{"formula": "MgIrGe (magnesium iridium germanide)", "sg": "P-62m", "xc": "r2SCAN", "formation energy [eV per atom]": -0.5}
{"formula": "TiCo2B4", "sg": "Immm", "xc": "r2SCAN", "shear modulus [GPa]": 204, "Young's modulus [GPa]": 495, "Poisson ratio": 0.21, "density [g/cm³]": 6.18, "hydrostatic bulk modulus [GPa]": 285, "universal anisotropy index": 0.13}
{"formula": "C4H17MnN3O10S", "sg": "P-1", "xc": "r²SCAN+U+rVV10", "nearest neighbours (H–O) [Å]": 0.98, "nearest neighbours (N–H) [Å]": 1.01, "nearest neighbours (H–C) [Å]": 1.08, "nearest neighbours (N–C) [Å]": 1.32, "nearest neighbours (O–S) [Å]": 1.48, "nearest neighbours (Mn–O) [Å]": 2.13}
{"formula": "intermetallic Rh4IrAl5", "sg": "P4/mmm", "xc": "r2SCAN", "mean interband ε2 from 800 to 2500 nm": 21}
{"formula": "CsK2YbCr2O8", "sg": "Cm", "xc": "r²SCAN+U", "electrons per atom (filled shells, Yb 4f)": 13.2, "band centre from the Fermi level (filled shells, Yb 4f) [eV]": -1.54, "electrons per atom (filled shells, Cr 3d)": 3.9, "band centre from the Fermi level (filled shells, Cr 3d) [eV]": -5.24, "electrons per atom (filled shells, O 2p)": 4.9, "band centre from the Fermi level (filled shells, O 2p) [eV]": -4.18}
{"formula": "C20H16ClNO", "sg": "P-1", "xc": "r²SCAN+rVV10", "electrons per atom (filled shells, C 2p)": 2.8, "band centre from the valence band top (filled shells, C 2p) [eV]": -5.45, "electrons per atom (filled shells, H 1s)": 0.7, "band centre from the valence band top (filled shells, H 1s) [eV]": -6.53, "electrons per atom (filled shells, O 2p)": 4.6, "band centre from the valence band top (filled shells, O 2p) [eV]": -4.59}
{"formula": "MgHf4In5", "sg": "P4/mmm", "xc": "r2SCAN", "density [g/cm³]": 10.1}
{"formula": "KBrF", "sg": "I4/mmm", "xc": "r²SCAN+rVV10", "nearest neighbours (Br–Br) [Å]": 2.37, "nearest neighbours (Br–F) [Å]": 2.48, "nearest neighbours (K–F) [Å]": 2.58}
{"formula": "orthorhombic carnegieite NaAlSiO4", "xc": "HSE06", "calculated least direct gap [eV]": 6.52, "calculated band gap with spin-orbit coupling [eV]": 6.52}
{"formula": "intermetallic Zr2NbZn6", "sg": "P6/mmm", "xc": "r2SCAN", "volume [Å³ per atom]": 16}
{"formula": "FeScIrO6", "sg": "P-31c", "xc": "r²SCAN+U", "magnetisation [T]": 0.24}
{"formula": "IrSbAs", "sg": "P2_1/c", "xc": "r2SCAN", "electron effective mass [electron masses]": 0.91}
{"formula": "CeAc3N4 (cerium actinium nitride)", "sg": "Pmn2_1", "xc": "r2SCAN", "states at the Fermi level per eV per atom of its element (Ce 5d)": 0.045, "states at the Fermi level per eV per atom of its element (Ce 4f)": 2.43, "states at the Fermi level per eV per atom of its element (Ac 6d)": 0.091, "states at the Fermi level per eV per atom of its element (Ac 5f)": 0.017, "states at the Fermi level per eV per atom of its element (N 2p)": 0.015}
{"formula": "CsKCuAs (cesium potassium copper arsenide)", "sg": "P2_1/m", "xc": "r²SCAN+rVV10 shifted to the HSE06 gap", "refractive index at long wavelengths": 2.52, "electronic permittivity": 6.34, "refractive index at 589 nm": 3.17, "birefringence at long wavelengths": 0.287, "birefringence at 589 nm": 1.243, "onset of direct absorption at 1 per μm [eV]": 1.98}
{"formula": "CaCuSi4O10", "sg": "P4/ncc", "xc": "r²SCAN+U", "site moments (Cu) [μB]": 0.74}
{"formula": "Ba2Ag3Au", "sg": "Fmmm", "xc": "r2SCAN", "states at the Fermi level [per eV per atom]": 0.34}
{"formula": "SrLa4Zn5", "sg": "P4/mmm", "xc": "r2SCAN", "field gradient Vzz (Sr) [×10²¹ V/m²]": -3.04, "field gradient's asymmetry (Sr)": 0.00, "quadrupole coupling size (Sr) [MHz]": 22.4, "highest NQR line (Sr) [MHz]": 3.74}
{"formula": "Nb2Co6B (niobium cobalt boride)", "sg": "Fm-3m", "xc": "r2SCAN", "quadrupole coupling size (Co) [MHz]": 15.9, "highest NQR line (Co) [MHz]": 3.05, "field gradient Vzz (B) [×10²¹ V/m²]": 0.12, "field gradient's asymmetry (B)": 0.00, "quadrupole coupling size (B) [MHz]": 0.113, "highest NQR line (B) [MHz]": 0.057}
{"formula": "Y3Ni3Ga8", "sg": "C2/m", "xc": "r2SCAN", "absorption of a small sphere in water (400 to 700 nm) [μm²/μm³]": 14, "absorption of a small sphere in water (700 to 1350 nm) [μm²/μm³]": 4.3}
{"formula": "intermetallic ScPt3Al2", "sg": "P6_3/mmc", "xc": "r2SCAN", "electrons per atom (filled shells, Sc 3d)": 1.7, "band centre from the Fermi level (filled shells, Sc 3d) [eV]": -2.80, "electrons per atom (filled shells, Pt 5d)": 9.0, "band centre from the Fermi level (filled shells, Pt 5d) [eV]": -4.13, "electrons per atom (filled shells, Al 3p)": 2.3, "band centre from the Fermi level (filled shells, Al 3p) [eV]": -4.29}
{"formula": "CsMgPS4", "sg": "P2_1/m", "xc": "r²SCAN+rVV10", "volume [Å³ per atom]": 25}
{"formula": "Eu2SF2", "sg": "P-3m1", "xc": "r2SCAN", "effective density of valence states at 300 K [per cm³]": 2.7e+21, "distance to the next valence band of its spin [eV]": 0.00}
{"formula": "Cs6PdSb2 (cesium palladium antimonide)", "sg": "R-3m", "xc": "r²SCAN+rVV10", "calculated band gap [eV]": 0.0}
{"formula": "intermetallic LaAu10Bi", "sg": "Pmmm", "xc": "r2SCAN", "states at Fermi level with spin-orbit coupling [per eV per atom]": 0.41}